First-principles data

According to r2SCAN, substitutional palladium on the silicon site (PdSi) in alpha-quartz SiO2 (total spin moment of 1 μB in the +1 charge state and 2 μB in the 0 charge state) (remark: the spin is unsure; a lower state was found; from an extrapolated curve; such barriers missed their lab check, and real ones can be far lower) has a classical barrier for hole capture at charge state 0 (configuration-coordinate diagram) of 0.05 eV and a Marcus barrier height for hole trapping at the defect with charge 0 of 0.06 eV.

According to DD-r²SCAN, substitutional lead on the hafnium site (PbHf) in monoclinic HfO2 in P2_1/c (total spin moment of 0 μB in the 0 charge state and 1 μB in the -1 charge state) (remark: one charge is never the lowest (negative U); such barriers missed their lab check, and real ones can be far lower) has a classical thermal barrier for electron capture from the 1D configuration-coordinate model, starting charge state 0 of 0.54 eV and a Marcus-theory energy barrier to electron capture, initial charge 0 of 0.48 eV.

At the DD-r²SCAN level, an interstitial yttrium atom (Y_i) in Si (total spin moment of 0 μB in the +3 charge state and 1 μB in the +2 charge state) (remark: such barriers missed their lab check, and real ones can be far lower) shows a classical barrier for hole capture at charge state +2 (configuration-coordinate diagram) of 0.06 eV and a Marcus barrier height for hole trapping at the defect with charge +2 of 0.07 eV.

According to r2SCAN, P on N's site in β-Si3N4 in P63/m (on the N site with 3 Si neighbours at a mean 1.74 Å, net spin 1 μB at charge +1 and 0 μB at charge 0, in a metastable form at charge +1) (remark: one charge is never the lowest (negative U); one vibration describes it poorly; from an extrapolated curve; such barriers missed their lab check, and real ones can be far lower) has a classical barrier for hole capture at charge state 0 (configuration-coordinate diagram) of 0.13 eV and a Marcus barrier height for hole trapping at the defect with charge 0 of 0.12 eV.

According to DD-r²SCAN, Ca on Zr's site in monoclinic ZrO2 in P21/c (net spin 1 μB at charge -1 and 0 μB at charge -2) (remark: one charge is never the lowest (negative U); the host also self-traps holes; from an extrapolated curve; such barriers missed their lab check, and real ones can be far lower) has a classical barrier for hole capture at charge state -2 (configuration-coordinate diagram) of 0.00 eV and a Marcus barrier height for hole trapping at the defect with charge -2 of 0.00 eV.

At the r2SCAN level, the boron–vacancy complex (BSi–VC) in 4H-SiC in P6_3mc (hexagonal (h) C site and quasicubic (k) Si site, spin moment 0 μB (q = +1) and 1 μB (q = 0), metastable at q = +1) (remark: such barriers missed their lab check, and real ones can be far lower) shows a classical thermal barrier for electron capture from the 1D configuration-coordinate model, starting charge state +1 of 0.27 eV, a Marcus-theory energy barrier to electron capture, initial charge +1 of 0.13 eV, a classical barrier for hole capture at charge state 0 (configuration-coordinate diagram) of 0.97 eV and a Marcus barrier height for hole trapping at the defect with charge 0 of 0.86 eV.

At the r2SCAN level, an interstitial nitrogen atom (N_i) in monoclinic Ga2O3 (total spin moment of 1 μB in the +4 charge state and 0 μB in the +3 charge state) (remark: the same atoms are lower as another defect; one charge would lose its carrier to a band; from an extrapolated curve; such barriers missed their lab check, and real ones can be far lower) shows a classical thermal barrier for electron capture from the 1D configuration-coordinate model, starting charge state +4 of 0.44 eV and a Marcus-theory energy barrier to electron capture, initial charge +4 of 0.49 eV.

At the r2SCAN level, an interstitial iridium atom (Ir_i) in GaN (M_tot = 0 μ_B at q = +3, M_tot = 1 μ_B at q = +2, metastable state at q = +2) (remark: one charge is never the lowest (negative U); the carrier changes its orbital on the way; from an extrapolated curve; such barriers missed their lab check, and real ones can be far lower) shows a classical thermal barrier for electron capture from the 1D configuration-coordinate model, starting charge state +3 of 0.03 eV.

At the HSE06 level, Rh on Ga's site in InGaZnO4 in P2/m (with its cations ordered, net spin 2 μB at charge 0 and 1 μB at charge -1) (remark: such barriers missed their lab check, and real ones can be far lower) shows a classical thermal barrier for electron capture from the 1D configuration-coordinate model, starting charge state 0 of 0.22 eV, a Marcus-theory energy barrier to electron capture, initial charge 0 of 0.21 eV and a Marcus barrier height for hole trapping at the defect with charge -1 of 0.94 eV.